compound, functional, interfacial work of separation [J/m²], minimum interfacial distance [angstrom], interface dipole potential step ΔV [eV]
film of GaP(110) [F-43m] on RbYS2(10-11) [R-3m], r2SCAN+rVV10, 0.192, 3.31, 0.879